First-principles data

| Crystal | System | Functional | Remark | Result |
|---|---|---|---|---|
| CH3C(CH)N* dissociation to CH2C(CH)N* + H* at the (111) surface of molybdenum | - | r2SCAN+rVV10//rev-vdW-DF2 | the same calculation in rev-vdW-DF2 missed its lab check | forward barrier Ea,fwd, referenced to the adsorbed reactant 0.99 eV |
| reaction Ru(EtCp)(dmpd)* → Ru(EtCp)* + dmpd* on Ru(10-15) | dmpd: 2,4-dimethylpentadienyl | optB88-vdW//rev-vdW-DF2 | the same calculation in rev-vdW-DF2 missed its lab check; the barrier may be far too high, as the path may not begin at the reactant's lowest pose | forward barrier Ea,fwd, referenced to the adsorbed reactant 0.58 eV; TS energy vs. gas-phase reactant -3.59 eV |